First-principles data

compound	system	functional	remark	result
Si (Fd-3m) with Bi on 1.56% of the Si sites (7.7×10²⁰ cm⁻³)	periodic array of neutral dopants, at the undoped r2SCAN lattice, no spin-orbit coupling	HSE06 on r2SCAN geometries	not checked against measurements	EF − EC (undoped host with the same number of electrons in jellium) 0.245 eV
Cl impurity at the hcp Ru (10-11)[1-210] symmetric tilt GB	substituted for Ru, areal solute concentration 2.53 atoms/nm²	PBEsol + Landauer transport	the same calculation in r2SCAN missed its lab check on pure metals' clean boundaries; may not be converged	added area-specific resistance vs. the undoped boundary 0.279 fΩ m²; areal resistance 0.562 fΩ m²; 1 − T̄ (T̄ = mean electron transmission probability) 47.6 %; Landauer conductance per unit area 0.8466 ×10¹⁵ S/m²